{"formula": "Nb2Mg2O7", "sg": "C2/m, monoclinic", "case": "V_O^0", "xc": "HSE06", "change in net magnetic moment per vacancy [Bohr magnetons]": 0.00}
{"formula": "Al3CuP2Se2", "sg": "P-4m2, tetragonal", "xc": "r2SCAN", "volume [Å³/atom]": 21}
{"formula": "GaV3Si5", "sg": "P3121, trigonal", "xc": "r2SCAN", "heat of formation [eV per atom]": -0.4}
{"formula": "PbAs2O6", "sg": "P-31m, trigonal", "xc": "HSE06", "calculated E_g (direct) [eV]": 4.24, "calculated band gap with SOC [eV]": 3.67}